Computed values

* single Ir atom on freestanding monolayer 1H-WSe2 with a V_W defect, at the global minimum of the potential energy surface: r2SCAN+rVV10 atom height above the monolayer mid-plane 0.00 Å, Bader charge on the Ir atom 0.08 e, Hirshfeld spin population of Ir, N↑ − N↓ 0.18 μ_B, net spin moment 1 μ_B, d_min(Ir–Se) 2.45 Å, d_min(Ir–W) 3.06 Å
* one Ta atom on a free-standing 1H-TaS2 sheet with an O impurity on one S site of the upper surface, adsorption minimum, atom coming from beneath the sheet: rev-vdW-DF2 (remark: the same calculation in r2SCAN+rVV10 missed its lab check) atom height above the monolayer mid-plane -1.85 Å
* single Mo adatom on suspended single-layer 1H-MoS2 containing one S vacancy in its upper face, at 2% biaxial tension, at the energy maximum along the penetration reaction coordinate: r2SCAN+rVV10 (remark: the top is a crossing of two electronic states) atom height above the monolayer mid-plane -1.93 Å, Bader charge on the Mo atom 0.88 e, Hirshfeld spin population of Mo, N↑ − N↓ 1.71 μ_B, net spin moment 0 μ_B, d_min(Mo–S) 2.20 Å, shortest Mo-Mo separation 2.60 Å
* one Mo atom on free-standing monolayer 1T-PtSe2 with one Pt vacancy, where it lands from below: r2SCAN+rVV10 (remark: this method missed its lab check) atom height above the monolayer mid-plane 0.08 Å